Calculated properties

formula  symmetry  case  method  remark  result
ordered In0.6Al0.4As0.2Sb0.8  R3m  (10-10) biaxial strain, ε = +1%  DFT (PBEsol)  without LO-TO splitting  highest optical phonon frequency at Γ 339 cm^-1
Zn5CdTe6  P-4m2  -  evGW0@r2SCAN  -  calculated band gap Eg 2.29 eV
In2ZnAg  Amm2  -  r2SCAN+SOC  -  V/N 20.8 A^3/atom
kesterite ZnAg2SiS4  -  -  r2SCAN+D3(BJ)-ATM  -  one-third of the trace of the high-frequency dielectric tensor 5.882; direction-averaged n(0) 2.425; birefringence (ne − no) -0.075
Ga6NP2As3  P3m1  -  rev-vdW-DF2  doubtful: it includes the strain energy of another functional's geometry  ΔHf -0.23 eV/atom
SrIBr  Pnma  -  PET-OMat-S (machine-learned potential)  -  V/N 34.5 A^3/atom
Sn2Te2SeS  Pm  -  AM05  -  V/N 29.7 A^3/atom
chalcopyrite AlCuTe2  -  -  DFT (PBEsol)  -  softest optical mode frequency at q = 0 (negative if unstable) 57.20 cm^-1
ZnSiN2  R-3m  -  GLLB-SC  -  CBM effective mass 0.45 m0
Nb2TaSi2  P4/mbm  -  DFT (PBEsol)  -  V/N 15.5 A^3/atom
ordered Mg0.5Zn0.5Se  R-3m  (10-10) biaxial strain, ε = -2.4%  hybrid DFT (HSE06)  -  calculated minimum vertical band gap 1.549 eV
GaPdSrBa  R3m  at 4 GPa  DFT (PBEsol)  without LO-TO splitting  highest optical phonon frequency at Γ 203 cm^-1